DFT results

D022 tantalum trialuminide by GGA-PBEsol => bulk modulus B 139 GPa
potassium hexafluoroarsenate in R-3m by GGA-PBEsol => bulk modulus B 18 GPa
AlAu2Sc in Fm-3m by GGA-PBEsol => bulk modulus B 132 GPa
magnesium germanium nitride in R-3m, +1.5% (0001) biaxial strain by GGA-PBEsol => bulk modulus B 176 GPa
NiTiSi in F-43m by GGA-PBEsol => bulk modulus B 171 GPa
InGaN2 in P-4m2 by GGA-PBEsol => bulk modulus B 158 GPa
B2 ZnCu by GGA-PBEsol => bulk modulus B 140 GPa [measured: bulk modulus 116.2 GPa (298 K, adiabatic)]
TiHfC2 in P4/mmm by GGA-PBEsol => bulk modulus B 255 GPa